Computed values

- cubic Laves phase ZrFe2, neutral iron-on-zirconium antisite (Fe_Zr), 24-atom cell, Fe-rich: PET-OMat-S (machine-learned potential) defect formation energy 0.1 eV
- diamond cubic Si (space group Fd-3m), neutral hydrogen interstitial (H_i), 32-atom cell, from the pure elements: WC (remark: doubtful: it includes the strain energy of another functional's geometry) defect formation energy 1.4 eV
- InAlPSb (space group Pmm2), neutral vacancy on the aluminum sublattice (V_Al), 32-atom cell, from the pure elements: DFT-LDA (remark: doubtful: it includes the strain energy of another functional's geometry) defect formation energy 3.1 eV
- MoGeSi (space group I4mm), neutral Si vacancy, 27-atom cell, from the pure elements: GGA-PBEsol defect formation energy 2.6 eV
- Zr2TaCo2Si3 (space group Cmc21), neutral Si vacancy (site 3 of 3), 48-atom cell, from the pure elements: r2SCAN+rVV10 (remark: doubtful: it includes the strain energy of another functional's geometry) defect formation energy 4.3 eV
- Rb2IrF6 (space group P-3m1), neutral fluorine self-interstitial (F_i), 27-atom cell, from the pure elements: GGA-PBE defect formation energy -0.7 eV
- ZrPtGe2 (space group Pmn21), neutral Zr interstitial, 32-atom cell, from the pure elements: r2SCAN meta-GGA (remark: doubtful: it includes the strain energy of another functional's geometry) defect formation energy 1.6 eV
- Ta2F (space group Fmmm), neutral vacancy on the tantalum sublattice (V_Ta), 36-atom cell, Ta-rich: SevenNet-0 (machine-learned potential) (remark: doubtful: it relaxed to a cell whose proportions differ from the given one's by over 8%) defect formation energy 0.9 eV
- WGe2 (space group I4/mmm), neutral vacancy on the germanium sublattice (V_Ge), 48-atom cell, W-rich: r2SCAN meta-GGA defect formation energy 1.1 eV
- Ba4Nb2O9 (space group P63/m), neutral Ba vacancy (site 3 of 3), 30-atom cell, from the pure elements: GGA-PBEsol defect formation energy 8.7 eV
- alpha-GeTe (space group R3m), neutral Ge-on-Te antisite, 32-atom cell, Te-rich: MACE-MPA-0 (machine-learned potential) defect formation energy 1.5 eV
- Ir3SnO8 (space group P2/m), neutral nitrogen interstitial (N_i), 24-atom cell, from the pure elements: MACE-MPA-0 (machine-learned potential) defect formation energy 3.9 eV
- 1T-SnSe2 (space group P-3m1), neutral selenium self-interstitial (Se_i), 27-atom cell, Sn-rich: SevenNet-0+D3(BJ) (machine-learned potential) defect formation energy 1.7 eV
- vacancy-ordered double perovskite Cs2MoCl6, neutral vacancy on the molybdenum sublattice (V_Mo), 36-atom cell, from the pure elements: r2SCAN meta-GGA (remark: doubtful: it includes the strain energy of another functional's geometry) defect formation energy 8.3 eV
- NaPt3B (space group P6/mmm), neutral H interstitial, 30-atom cell, from the pure elements: PET-OMat-S (machine-learned potential) defect formation energy 0.0 eV
- Si2CGe (space group P3m1), neutral vacancy on the silicon sublattice (V_Si) (site 5 of 6), 36-atom cell, from the pure elements: GGA-PBEsol defect formation energy 2.8 eV
- InGaAl2O6 (space group R3), neutral O vacancy (4-fold site), 40-atom cell, from the pure elements: GGA-PBE defect formation energy 4.4 eV
- pyrite-type NiAs2, neutral nickel-on-arsenic antisite (Ni_As), 24-atom cell, As-rich: GGA-PBEsol (remark: doubtful: it includes the strain energy of another functional's geometry) defect formation energy 2.6 eV
- In2PAs (space group R3m), neutral vacancy on the arsenic sublattice (V_As) (site 1 of 2), 32-atom cell, from the pure elements: GGA-PBE defect formation energy 2.2 eV
- PbSnSe2 (space group R-3m), neutral selenium self-interstitial (Se_i), 28-atom cell, from the pure elements: DFT-LDA (remark: doubtful) defect formation energy 1.9 eV
- CaInAl2As (space group P3m1), neutral vacancy on the aluminum sublattice (V_Al) (4-fold site), 30-atom cell, from the pure elements: PET-OMAD-S (machine-learned potential) defect formation energy -0.4 eV
- GeSi2N4 (space group Cc), neutral silicon self-interstitial (Si_i), 28-atom cell, from the pure elements: GGA-PBE (remark: doubtful) defect formation energy 7.3 eV
- wurtzite AlN (space group P63mc), neutral Al vacancy, 36-atom cell, N-rich: MACE-MPA-0+D3(BJ) (machine-learned potential) defect formation energy 5.7 eV
- Si5C2Ge3 (space group C2), neutral vacancy on the silicon sublattice (V_Si) (site 2 of 3), 30-atom cell, from the pure elements: SevenNet-l3i5 (machine-learned potential) defect formation energy 1.0 eV